According to ωB97X-D3(BJ), the transition state of the gas-phase ligand exchange Si(CH3)3(N(CH3)2) + Si2H6 → SiH(CH3)3 + CH3N(CH3)SiH2SiH3 (singlet path) has an imaginary frequency magnitude of 168 cm^-1, a length of the additional Si–Si bond between the two reactants of 2.90 Å, a Si-Si Mayer index, additional bond between the reaction partners of 0.13 and a Hirshfeld group charge Q of the atoms originating from the first reactant of 0.10 e.